With optB88-vdW, we obtain for AgPbSeBr (space group P4/nmm) a DOS near E<sub>F</sub> (about ±0.2 eV) of 0.184 states/eV per atom. Calculations on Pb<sub>2</sub>MoO<sub>4</sub> (space group I4/mmm) with r²SCAN-L yield a DOS near E<sub>F</sub> (about ±0.2 eV) of 0.377 states/eV per atom. Calculations on Cr<sub>2</sub>TiTe<sub>2</sub>Se<sub>2</sub> (space group Cm) with PBEsol yield a DOS near E<sub>F</sub> (about ±0.2 eV) of 0.610 states/eV per atom, an electron spin polarization in an energy window around E<sub>F</sub> of 31.63 % and a highest spin magnetic moment among all atomic sites of 3.157 μ_B. Calculations on Hf5C4O (space group Immm) with PBEsol yield a DOS near E<sub>F</sub> (about ±0.2 eV) of 0.185 states/eV per atom, a Voigt–Reuss–Hill shear modulus of 181.5 GPa, a VRH Young's modulus of 435.4 GPa, a ν<sub>VRH</sub> of 0.200, a polycrystalline longitudinal elastic wave velocity v<sub>l</sub> of 6.080 km s⁻¹ and a transverse elastic wave velocity in the polycrystal of 3.725 km s⁻¹. Calculations on NiAu (space group Pm-3m) with r²SCAN+SOC yield a DOS near E<sub>F</sub> (about ±0.2 eV) of 1.206 states/eV per atom. Calculations on RuNi<sub>2</sub>Pt<sub>2</sub>Pd (space group P4/mmm) ((001)-plane biaxial strain: -2%) with WC yield a DOS near E<sub>F</sub> (about ±0.2 eV) of 1.498 states/eV per atom, an electron spin polarization in an energy window around E<sub>F</sub> of -33.64 % and a highest spin magnetic moment among all atomic sites of 0.532 μ_B. With LDA, we obtain for Ca2HfBiO6 (space group #146) a DOS near E<sub>F</sub> (about ±0.2 eV) of 0.377 states/eV per atom. Calculations on AgPtIn3 (space group P2/m) with mBEEF yield a DOS near E<sub>F</sub> (about ±0.2 eV) of 0.245 states/eV per atom. Calculations on Cu<sub>7</sub>Ag (space group P-6m2) with TASK yield a DOS near E<sub>F</sub> (about ±0.2 eV) of 0.306 states/eV per atom. Calculations on Mo2RhPt (space group Cmmm) (+2.25% shear strain between [100] and [010]) with WC yield a DOS near E<sub>F</sub> (about ±0.2 eV) of 0.749 states/eV per atom and an average Fermi velocity of 4.560 10⁵ m/s. With HSE06, we obtain for TmTlTe<sub>2</sub> (space group R-3m) (remark: not the ground state) a DOS near E<sub>F</sub> (about ±0.2 eV) of 0.438 states/eV per atom, an electron spin polarization in an energy window around E<sub>F</sub> of -98.79 % and a highest spin magnetic moment among all atomic sites of 1.975 μ_B. Calculations on USiS (space group P4/nmm) ((001) plane strained biaxially by +2.4%, remaining dimensions unchanged) with LDA yield a DOS near E<sub>F</sub> (about ±0.2 eV) of 1.756 states/eV per atom, an electron spin polarization in an energy window around E<sub>F</sub> of 64.68 %, a highest spin magnetic moment among all atomic sites of 1.383 μ_B, an energy relative to the unstrained structure of 22.89 meV/atom and an average in-plane stress (tensile positive) of 7.939 GPa.